DFT results

AlTm3O6 in Cmc21, No. 36, Ru interstitial / the study of a defect (r2SCAN, against HSE06's band edges) / ΔE_f of the defect at midgap under optimal growth conditions for its formation 5.67 eV / Ru_i formation energy (E_F at midgap, elemental Ru reference) 5.67 eV
Al2Mg2KSbTe4 in C2, No. 5 / r2SCAN+rVV10 / net magnetization 0.00 μ_B/atom
Nb2TiO7 in P-1, No. 2, elements: metals / r²SCAN / minimum site-exchange energy of two unlike atoms -0.13 eV
Cu2Ge3O8 in C2/m / r2SCAN+U+rVV10 / largest atomic magnetic moment 0.72 μ_B / spontaneous magnetization 0.00 T / energetic preference for ferromagnetism over the lowest-lying alternative ordering -6 meV per magnetic atom
CsCl-type InRh (1 1 0) surface / r²SCAN / work function 4.68 eV
Hg4SiTe6 in P213, No. 198 / HSE / calculated smallest valence-to-conduction band separation at the same k-point 0.45 eV
monoclinic CoGe in C2/m / r²SCAN / net magnetization 0.00 μ_B/atom
PrC12Br2 in Cmme, No. 67 / r2SCAN+rVV10 / crystallographic density D_x 3.46 g/cm^3 / energy relative to competing phases 51 meV/atom / DOS at the Fermi level 0.15 per eV per atom
Ga2Be3Si6O18 in P6/mcc, No. 192 / GGA-PBEsol (remark: with most of the surface rearranged) / area-weighted mean surface energy from the Wulff construction 1.49 J/m^2 / percentage of total facet area from the dominant form in the equilibrium morphology 53 % / particle flatness (Wulff model) 1 / equilibrium crystal shape (ECS) elongation 1 / degree of sphericity of the equilibrium crystal habit 0.95 / formation energy of a 5 nm nanoparticle -2.543 eV atom⁻¹
HgSCl in C2/m, No. 12 / r2SCAN+rVV10 / crystallographic density D_x 6.47 g/cm^3 / cohesion energy 2.15 eV atom⁻¹
Re5WZr3 (10-10) surface in R-3, No. 148 / r²SCAN / surface formation energy 3.01 J/m^2
Pd13Tl3 in Pmm2 / r²SCAN / net magnetization 0.00 μ_B/atom
SnZnBa6O2 in Pmma, No. 51 / GGA-PBEsol / net magnetization 0.00 μ_B/atom
TaTiSrKN4 in P4/nmm, No. 129 / r2SCAN, for its lowest face / surface formation energy per unit area 0.34 J/m^2 / workfunction ϕ 2.28 eV
LaWN3 in C2/c / HSE / V/N 16.6 Å³ per atom
MgIn2S4 in I-42m, Zn on In's site / the study of a defect (r2SCAN, against HSE06's band edges, with one trapped carrier's self-interaction removed) / ΔE_f of the defect at midgap under optimal growth conditions for its formation 0.94 eV